Computed values

crystal	space group	case	theory	remark	result
alpha-Al₂O₃	#167	pair made of a nitrogen substitutional on oxygen and a carbon substitutional on oxygen (N_O–C_O), charge +1, spin 1, about C1 symmetry, nucleus: Al with 5 O at 1.85 to 2.02 Å and 1 N at 2.05 Å, 2.71 Å from the atom with the most spin	HSE06	the ground state is unsure	²⁷Al CQ 4.33 MHz; electric field gradient asymmetry parameter 0.50; Voronoi spin population of the atom 0.024 electrons; atomic s spin population ρs (PAW sphere) 0.006 electrons; p-orbital spin population in the atom's PAW sphere 0.008 electrons; d-orbital spin population in the atom's PAW sphere 0.005 electrons
wurtzite AlN	-	carbon substitutional on nitrogen (C_N), charge 0, spin 1/2, about Cs symmetry, nucleus: Al with 4 N at 1.89 to 1.91 Å, 2.98 Å from the atom with the most spin	HSE06	-	²⁷Al CQ 2.77 MHz; electric field gradient asymmetry parameter 0.32; Voronoi spin population of the atom 0.000 electrons; p-orbital spin population in the atom's PAW sphere -0.001 electrons